First-principles data

| crystal | case | theory | remark | infrared (IR) absorption intensity lost per simulation cell, as for one line of the same height [km/mol] |
|---|---|---|---|---|
| dimerized Si(100)-(2×1) slab with one Si–OH and one Si–H bond per dimer (all Si–OH on the same side of the row) | loss peak (mostly the O-H stretch of OH bonded to Hf and Si) in the infrared difference spectrum (after less before, reacting groups only, field normal to the surface, 20 cm-1 line width) of the step O-H* + O-HfCl3* → (O)2HfCl2* + HCl (earlier: HfCl4 binds at O-H and loses Cl as HCl), cell area 1.2 nm² | r²SCAN+rVV10 | not checked against measurements; the product may have lower forms | 17 |